Compound	System	Method	Remark	Result
methylated amorphous SiO2 (a model of SiOCH), with 2.8 Si-CH3 and 1.4 OH per nm², carrying the product of O-H* + Ru(C6H6)(chd) → O-Ru(C6H6)(chd·H)*	reaction Ru(C6H6)(chd·H)* + H2 → RuH(C6H6)(chd·H)* + H* (with that H on an atom that held the fragment), slab cell with a surface area of 1.45 nm²	r2SCAN+rVV10	a product has no bond to the surface, and might desorb; one patch of a glass that a learned potential made; other bonds change too; the slab may have a lower form	length of the new H-O bond in the product 0.98 Å; length of the new Ru-H bond in the product 1.59 Å
amorphous Al2O3 with 7.2 OH per nm²	reaction C4H12NSi* + H2O → C4H13NOSi + H* at a full inhibitor layer of bis(dimethylamino)dimethylsilane (bound by SiMe2(NMe2)2 + H* → SiC4H12N* + C2H7N; 1.8 per nm²), 1.11 nm² cell	r2SCAN+rVV10	one patch of a glass that a learned potential made; the slab has a lower form	length of the new H-O bond in the product (shorter of two) 0.96 Å; length of the new H-O bond in the product (longer of two) 0.97 Å
amorphous TiO2 surface with an OH density of 4.1 nm⁻²	reaction BuPO3H2 → O2P(OH)Bu* + H* (by O-H scission; BuPO3H2 = butylphosphonic acid), slab cell with a surface area of 1.46 nm²	r2SCAN+rVV10	one patch of a glass that a learned potential made	length of the new H-O bond in the product 0.97 Å; length of the new O-Ti bond in the product 1.97 Å
amorphous HfO2 surface with an OH density of 6.7 nm⁻²	reaction C4H9S* → C4H8 + S* + H* at a full inhibitor layer of butanethiol (bound by BuSH + OH* → C4H9S* + H2O; 3.3 per nm²), slab cell with a surface area of 1.19 nm²	r2SCAN+rVV10	one patch of a glass that a learned potential made	length of the new H-O bond in the product 0.97 Å
Cu2O(100) surface bearing 5.6 bridging OH groups per nm², representing the native oxide of copper	reaction Ru(dmpd)2 → C14H21Ru* + H* (by C-H scission; Ru(dmpd)2 = bis(2,4-dimethylpentadienyl)ruthenium), slab cell with a surface area of 1.43 nm²	r2SCAN+rVV10	-	length of the new H-O bond in the product 1.02 Å; length of the new C-Cu bond in the product 1.87 Å